Simulation summary

r2SCAN+rVV10 run on a single Ti adatom on Cu(111) under 1.5% of biaxial tension finished: shortest distance to an Cu atom at the most stable adsorption site = 2.47 angstrom, zad − z_top(clean) at the lowest-energy site = 1.90 angstrom, Bader charge at the most stable site = 0.96 e, unsigned Hirshfeld spin moment of the adatom in its ground-state adsorption site = 1.89 Bohr magnetons
DFT-r2SCAN run on amorphous In-Ga-Zn-O (In:Ga:Zn = 2:1:2), O atom (bonded to 1 In, 1 Ga and 2 Zn at 1.85 to 2.38 Å), defect-free, quenched sample 1 (remark: such values missed their lab check; a learned potential made the glass) finished: ¹⁷O quadrupolar coupling constant C_Q = 2.63 MHz, electric-field-gradient (EFG) asymmetry η = 0.23
RPBE run on RuAl intermetallic in Pm-3m, under a constant hydrostatic tension of 2 GPa, in tension along [100], other stresses relaxed, stress and strain counted from the hydrostatic state finished: true stress in tension at 15% strain = 20.6 GPa, true stress in tension at 16.2% strain = 20.5 GPa, true stress in tension at 17.5% strain = 19.5 GPa
HSE06+D3(BJ)//r2SCAN+rVV10 run on Ir_4 cluster on 1L-WSe2, lowest form found, unreacted with the surface (remark: the same calculation in r2SCAN+rVV10 missed its lab check) finished: binding energy per atom relative to isolated adatoms (positive = bound) = 1.33 eV, Eb = (E_slab + n E_atom − E_cluster/slab)/n = 3.88 eV
DFT-r2SCAN run on 4H-SiC in P6_3mc, Er incorporated on the Si sublattice, on the 2a site with 4 C neighbours at a mean 1.88 Å (remark: the spin is unsure) finished: non-4f unpaired-electron count for net charge +1 = 2, non-4f unpaired-electron count for net charge 0 = 1, non-4f unpaired-electron count for net charge -1 = 0.0
r2SCAN+rVV10//rev-vdW-DF2 run on reaction Ru(dmpd)* → Ru* + dmpd* on Ru(10-15), dmpd: 2,4-dimethylpentadienyl (remark: this method puts whole depositions too far uphill) finished: reaction energy relative to isolated adsorbed species, without coadsorbate interactions = -0.30 eV
PBE0-D3(BJ) run on gaseous ScCl2Br finished: R(Sc-Cl), central atom-ligand = 2.267 angstrom, R(Sc-Br), central atom-ligand = 2.421 angstrom, intrinsic atomic orbital (IAO) charge of the central Sc atom = 1.29 e, atoms-in-molecules (AIM) charge of the central Sc atom = 1.98 e
r2SCAN+rVV10 run on clean (11-20) AlN, neutral P atom on N's site, 1.07 nm² cell (remark: this method missed its lab check) finished: segregation energy from the fifth atomic layer to the top atomic layer (negative if favourable) = -3.44 eV, segregation energy from the fifth atomic layer to the second atomic layer (negative if favourable) = -0.52 eV, segregation energy from the fifth atomic layer to the third atomic layer (negative if favourable) = -0.37 eV, segregation energy from the fifth atomic layer to the fourth atomic layer (negative if favourable) = -0.04 eV
optB88-vdW//rev-vdW-DF2 run on Al/Sc-terminated Al3Sc(111) with adsorbed cyclo-CH2CH2CH2CH2CH2 (remark: the same calculation in rev-vdW-DF2 missed its lab check) finished: adsorption energy E_ads (negative = bound) = -0.52 eV, formation energy (reference species: CH4(g), H2(g)) = 2.95 eV
r2SCAN+rVV10 run on bare Ni(111) following hydrogen adsorption, 1.6 × 10¹⁴ cm⁻² H added, 0.62 nm² cell (remark: from a provisional projection) finished: average ICOHP between an added H atom in an fcc hollow and its 3 bonded Ni neighbors = -1.48 eV, mean H–Ni bond index ICOBI at the fcc adsorption site (added H coordinated by 3 Ni) = 0.20
optB88-vdW//rev-vdW-DF2 run on atomic C adsorbed on Ni/Si-terminated NiSi(010) (axes b < a < c) (remark: the same calculation in rev-vdW-DF2 missed its lab check) finished: formation energy (reference species: CH4(g), H2(g)) = 1.79 eV
RPBE run on Pd2Be intermetallic in I4/mmm (remark: not checked against measurements) finished: Sharvin conductance per unit area through the (001) plane = 0.735 ×10¹⁵ S/m², Sharvin conductance per unit area through the (100) plane = 0.832 ×10¹⁵ S/m², Sharvin conductance per unit area through the (110) plane = 0.826 ×10¹⁵ S/m², Sharvin conductance per unit area through the (101) plane = 0.808 ×10¹⁵ S/m², Sharvin conductance per unit area through the (111) plane = 0.829 ×10¹⁵ S/m², direction-averaged specific Sharvin conductance = 0.803 ×10¹⁵ S/m²
RPBE//rev-vdW-DF2 run on the reaction CH3OH* → CH2OH* + H* on Rh(111) precovered with 6.0 CO per nm², 1.01 nm² cell (remark: any barrier to entering the layer is left out) finished: transition-state energy relative to the gas-phase reactant = 0.65 eV
DFT-PBEsol run on hydroxylated MgO(111), with 13.1 bridging OH per nm², band of the O-H stretch of OH bonded to three Mg (6 modes per cell) at the reacting site before the step O-H* + MoO2Cl2 → O-MoO2Cl* + HCl, 0.9 nm² cell (remark: not checked against measurements; rough, from few k-points) finished: IIR per cell (in-plane, x + y) = 0.0 km/mol
ωB97M-V without VV10//ωB97X-D3(BJ) run on gaseous CrO2Cl2, name: dichlorodioxochromium (remark: not checked against measurements) finished: mean static electronic polarizability ⟨α⟩ = 10.2 Å³
DFT-HSE06 run on P21/c HfO2 co-doped with 12.5% Gd and 6.25% Ce on the cation sublattice, charge-compensated by vacancies on 3.12% of O sites, stress-free, one quasi-random Hf26Gd4Ce2O62 cell (remark: not checked against measurements) finished: average high-frequency dielectric constant ε∞ = 4.23
DFT-r2SCAN run on amorphous In-Ga-Zn oxide (In:Ga:Zn = 1:4:1), O atom (bonded to 1 In and 3 Ga; to 1 In and 2 Ga without the defect; 2.48 Å from the defect) at an O vacancy holding one H (charge -1; as H on metal; the missing O was bonded to 3 Ga; nearest metals Ga at 1.5 Å, Ga at 1.6 Å, Ga at 2.1 Å, Ga at 2.7 Å and Ga at 3.4 Å) (remark: not checked against measurements; a learned potential made the glass; metals trap two of the electrons, and in HSE06 such forms are almost never as stable as charge +1; without the cell's charged background, about 0.2 eV higher per unit of positive charge; with the core hole its sign may differ) finished: O 1s BE shift (initial state only) vs. mean O BE of the defect-free film = -0.51 eV, initial-state contribution to the O 1s binding energy shift, referenced to the same atom with no defect present = -0.43 eV
HSE06 on r2SCAN geometries run on amorphous In-Ga-Zn-O (In:Ga:Zn = 2:3:1), O atom (bonded to 4 In at 2.12 to 2.45 Å), defect-free, quenched sample 2 (remark: such values missed their lab check; a learned potential made the glass) finished: ¹⁷O quadrupolar coupling constant C_Q = 3.04 MHz
B2GP-PLYP-D3(BJ)//ωB97X-D3(BJ) run on gaseous WI3, name: tungsten triiodide (remark: not checked against measurements) finished: vertical ionization energy = 7.41 eV, adiabatic EA = 2.21 eV
r2SCAN on r2SCAN+rVV10 geometries run on gaseous nitrogen trifluoride (NF3), N atom (bonded to 3 F), isolated molecule finished: Bader charge on N in the ground state = 0.90 e, Bader charge on core-ionised N, counting the hole's positive charge = 0.66 e
B3LYP-D4/C-PCM with no outer waters run on [WO2(OH)(H2O)3]⁺ in aqueous solution, distorted octahedral, singlet finished: maximum harmonic frequency ω_max = 3808 1/cm
PBE0-D3(BJ)//ωB97X-D3(BJ) run on the gas-phase ion-pair formation e⁻ + BMe2(iPr) → BMe(iPr)⁺ + CH3⁻ + e⁻ (remark: not checked against measurements) finished: Eth (thermochemical, 0 K) = 10.24 eV
PBE0-D3(BJ)/SMD//B3LYP-D4 run on H3PO4-assisted hydrolysis of the Si–N bond in the silicon nitride cluster model Si(NHSiH3)F2-NHSiH3 in aqueous solution, 3 further explicit waters, etchant at 1 mol/L, associative path (remark: this method missed its lab check; ωB97M-V's Si-N barriers are far below those from measured etch rates) finished: ΔG‡(25 °C, largest rise from reactants or any earlier minimum) = 64.4 kJ/mol, log10(k_Eyring/s⁻¹) per bond at 25 °C with 1 mol/L etchant = 1.5
PBE0-D3(BJ)/SMD//B3LYP-D4 run on the aqueous cleavage of the Sc-O bond of Sc(OH)2(H2O)-OSc(OH)2(H2O) (a cluster model of Sc2O3) by acid hydrolysis with H3O⁺, 3 further explicit waters, etchant at 1 mol/L, hydrolysis (remark: this method missed its lab check; the metal has fewer neighbors than in many solids, so may react far more easily than its film; the metal may hold too few waters; ωB97M-V's barriers on metals are below measured ones; forms with a further bridge, which can be much lower, were left out) finished: ΔG‡(25 °C, largest rise from reactants or any earlier minimum) = 52.4 kJ/mol, log10(k_Eyring/s⁻¹) per bond at 25 °C with 1 mol/L etchant = 3.6
DFT-r2SCAN run on amorphous In-Zn oxide (In:Zn = 2:1), O atom (bonded to 4 In; 2.99 Å from the defect) at an O vacancy holding two H (charge 0; as two H on metals; the missing O was bonded to 2 In and 2 Zn; nearest metals In at 2.1 Å, Zn at 2.2 Å, Zn at 2.3 Å, In at 2.3 Å and Zn at 3.3 Å) (remark: not checked against measurements; a learned potential made the glass; with the core hole its sign may differ) finished: O 1s BE shift (initial state only) vs. mean O BE of the defect-free film = 0.24 eV, initial-state contribution to the O 1s binding energy shift, referenced to the same atom with no defect present = 0.14 eV
DFT (LDA) run on ZnO (wurtzite), Na content 8.33% and Ga content 8.33% of cation sites, stress-free, one quasi-random Zn40Na4Ga4O48 cell (remark: not checked against measurements) finished: low-frequency dielectric constant for E ⊥ c, clamped cell = 9.40, clamped static relative permittivity along the c axis = 10.34
r2SCAN ΔSCF on r2SCAN+rVV10 geometries run on low-cristobalite SiO2 (101) facet terminated by single silanols at 4.9/nm², Hf atom (in C2H7HfO3; bonded to 3 O, and to 2 O of the surface) of the adsorbed product of the step O-Hf(OMe)3* + H2O → O-Hf(OH)(OMe)2* + MeOH (earlier: Hf(OMe)4 monomer binds at O-H and loses OMe as MeOH), coverage 0.61 per nm² (remark: its lab check passed, but had no case like this; its calibration, in a metal, may not carry over; the product may have lower forms; less sure for a transition metal in a compound) finished: EB(Hf 4f7/2) (adsorbate-free surface E_vac = 0, calibrated to one experimental line) = 22.40 eV
transition-state theory on optB88-vdW//r2SCAN+rVV10 run on clean TiN(100), MoO2Cl2 adsorbed on a full inhibitor layer of acetylacetone (enol) (bound by Hacac → C5H7O2* + ½ H2; 3.4 per nm²), 1.78 nm² cell (remark: not checked against measurements; the adsorbed precursor is ionized, so this holds only at about one per cell; with estimated vibrations) finished: Arrhenius activation energy for molecular desorption (400 °C) = 0.92 eV, 250 °C rate constant for desorption as the intact molecule, as log10(k/s⁻¹) = 7.5, 400 °C rate constant for desorption as the intact molecule, as log10(k/s⁻¹) = 9.5, 550 °C rate constant for desorption as the intact molecule, as log10(k/s⁻¹) = 10.8
harmonic transition-state theory on optB88-vdW//rev-vdW-DF2 run on SiH2I* ⟶ SiHI* + H* at the Ni-terminated (100) facet of δ-phase Ni2Si (lattice constants b < a < c) (remark: the same calculation in rev-vdW-DF2 missed its lab check on barriers) finished: base-10 logarithm of the per-site reverse rate constant in s⁻¹ at 300 °C and unit coverages = 11.2
transition-state theory on rev-vdW-DF2//r2SCAN+rVV10 run on Ge(111), with one Cl on each top Ge atom, etch step (*Ge)2GeCl2 → the surface without it + GeCl2(g) (GeCl2 leaving; once the site has reacted with 1 HCl), 1.25 nm² cell (remark: r2SCAN+rVV10 missed its lab check on barriers; includes the strain of a crowded layer; the products lie above the transition state) finished: base-10 logarithm of the rate constant over the barrier, in s⁻¹, at 25 °C = 8.2, base-10 logarithm of the rate constant over the barrier, in s⁻¹, at 250 °C = 10.9
LDA on r2SCAN+rVV10 geometries run on a free-standing (101) film of 6 cation layers cut from tetragonal (P42/nmc) HfO2, indexed on a 3.6 × 3.6 × 5.2 Å cell, bare, doped with 2 La for Hf and 1 O vacancy per 45 Å² cell, dopants in the outermost cation layer (remark: the same calculation in r2SCAN+rVV10 missed its lab check; the doped film is only metastable; includes the doped film's leaving its phase with the dopants in the middle) finished: E_seg vs. slab center (negative favors segregation) = -0.717 eV per La
r2SCAN+rVV10 run on β-Si3N4(0001) with 6.0 NH2 and 6.0 NH per nm², band of the antisymmetric N-H stretch of NH2 bonded to Si (one mode per cell) at the reacting site before the step N-MoF5* + NH3 → N-MoF4(NH2)* + HF (earlier: MoF6 binds at N-H and loses F as HF; one surface proton had also moved), 1.5 nm² cell finished: average length of the bonds undergoing the stretching vibration = 1.012 angstrom, longitudinal interatomic force constant (Cartesian IFC) of the bond = 41.8 eV/Å²